According to r2SCAN, Zr on Mg's site in MgO (Fm-3m) (in its lowest form at each charge) (remark: not checked against measurements) has a relaxation volume in charge state +2 with the Fermi level at the valence band maximum of 10.8 Å³, a trace of the relaxation volume tensor for q = +2, EF at the CBM of 30.4 Å³, a dE_f/dε_∥ ((001) biaxial strain, tension positive, charge state +2, EF = E_VBM) of -155 meV/% and a linear coefficient of E_f(ε) for uniaxial stress in the [110] direction, ε > 0 in tension, charge state +2, εF at the VBM of -74 meV/%.